Simulation summary

With r²SCAN, we obtain for monoclinic La2Rh2Zn in #15 a permittivity at 633 nm (ε1) of 3.5 and a permittivity at 633 nm (ε2) of 20.
With r²SCAN, we obtain for Mg2Ag3Zn4 in C2/m a permittivity at 633 nm (ε1) of -23 and a permittivity at 633 nm (ε2) of 22.
Calculations on monoclinic PdGeSb in #14 with r²SCAN yield a permittivity at 633 nm (ε1) of 7.6 and a permittivity at 633 nm (ε2) of 37.
Calculations on rhombohedral Pd3IrSe8 in #166 with r2SCAN+rVV10 yield a permittivity at 633 nm (ε1) of 3.1 and a permittivity at 633 nm (ε2) of 19.
Calculations on orthorhombic zirconium disilicide (ZrSi2) in #70 with r²SCAN yield a permittivity at 633 nm (ε1) of 5.3 and a permittivity at 633 nm (ε2) of 24.
Calculations on trigonal CuAsSe in #164 with r²SCAN yield a permittivity at 633 nm (ε1) of 2.4 and a permittivity at 633 nm (ε2) of 10.
Calculations on tetragonal ZrMnCoSi2 in #119 with r²SCAN yield a permittivity at 633 nm (ε1) of 1.4 and a permittivity at 633 nm (ε2) of 23.
Calculations on tetragonal La2YAlC in #123 with r²SCAN yield a permittivity at 633 nm (ε1) of 3.8 and a permittivity at 633 nm (ε2) of 20.
With r²SCAN, we obtain for MgCu4Zn in F-43m a permittivity at 633 nm (ε1) of -16 and a permittivity at 633 nm (ε2) of 7.5.
With r²SCAN, we obtain for triclinic Ag5In2Sn2 in #2 a permittivity at 633 nm (ε1) of -25 and a permittivity at 633 nm (ε2) of 26.
Calculations on Nb2AlC MAX phase in P63/mmc with r²SCAN yield a permittivity at 633 nm (ε1) of 3.6 and a permittivity at 633 nm (ε2) of 17.
With r²SCAN, we obtain for FeNi2AuN in P4/mmm a permittivity at 633 nm (ε1) of 0.63 and a permittivity at 633 nm (ε2) of 17.
Calculations on cubic Co3InN in #221 with r²SCAN yield a permittivity at 633 nm (ε1) of 3.7 and a permittivity at 633 nm (ε2) of 20.
Calculations on monoclinic La4COS2 in #10 with r²SCAN yield a permittivity at 633 nm (ε1) of 1.2 and a permittivity at 633 nm (ε2) of 4.3.
Calculations on rhombohedral Ca4Zn2In in #166 with r²SCAN yield a permittivity at 633 nm (ε1) of -7.5 and a permittivity at 633 nm (ε2) of 7.7.
Calculations on HfCuSiAs in P4/nmm with r²SCAN yield a permittivity at 633 nm (ε1) of 9.8 and a permittivity at 633 nm (ε2) of 16.
With r²SCAN, we obtain for tetragonal Ta2Ru5AlB2 in #127 a permittivity at 633 nm (ε1) of 18 and a permittivity at 633 nm (ε2) of 21.
Calculations on tetragonal CrFe7 in #139 with r²SCAN yield a permittivity at 633 nm (ε1) of -3.5 and a permittivity at 633 nm (ε2) of 29.
Calculations on La2NiGa7 in P4mm with r²SCAN yield a permittivity at 633 nm (ε1) of -2.3 and a permittivity at 633 nm (ε2) of 26.
With r²SCAN, we obtain for tetragonal Ca2Pt4Zn3In in #115 a permittivity at 633 nm (ε1) of -11 and a permittivity at 633 nm (ε2) of 17.
Calculations on tetragonal Pd6SnAs in #123 with r²SCAN yield a permittivity at 633 nm (ε1) of -5.7 and a permittivity at 633 nm (ε2) of 38.
With r²SCAN, we obtain for Sc5Ni2Ru in I4/mcm a permittivity at 633 nm (ε1) of 2.6 and a permittivity at 633 nm (ε2) of 22.
Calculations on tetragonal Y2Ni4PdGa3 in #115 with r²SCAN yield a permittivity at 633 nm (ε1) of -5.9 and a permittivity at 633 nm (ε2) of 17.
With r²SCAN, we obtain for tetragonal Nb4Rh5In in #123 a permittivity at 633 nm (ε1) of -0.19 and a permittivity at 633 nm (ε2) of 34.
With r²SCAN, we obtain for Zr2Al in Cmcm a permittivity at 633 nm (ε1) of -1.2 and a permittivity at 633 nm (ε2) of 24.
Calculations on tetragonal Sr2Mg4Ga3Al in #115 with r²SCAN yield a permittivity at 633 nm (ε1) of -3.7 and a permittivity at 633 nm (ε2) of 17.
Calculations on tetragonal WFe4Al5 in #123 with r²SCAN yield a permittivity at 633 nm (ε1) of -0.30 and a permittivity at 633 nm (ε2) of 22.
Calculations on monoclinic SrTeSe2 in #6 with r2SCAN+rVV10 yield a permittivity at 633 nm (ε1) of -0.66 and a permittivity at 633 nm (ε2) of 4.3.
With r²SCAN, we obtain for monoclinic Ca2B5 in #15 a permittivity at 633 nm (ε1) of 3.9 and a permittivity at 633 nm (ε2) of 12.
With r²SCAN, we obtain for LaMn4P12 in Im-3 a permittivity at 633 nm (ε1) of 18 and a permittivity at 633 nm (ε2) of 11.
With r²SCAN, we obtain for orthorhombic Cu5Zn3 in #65 a permittivity at 633 nm (ε1) of -15 and a permittivity at 633 nm (ε2) of 2.2.
With r²SCAN, we obtain for orthorhombic Li2AgZnF8 in #65 a permittivity at 633 nm (ε1) of 2.9 and a permittivity at 633 nm (ε2) of 3.1.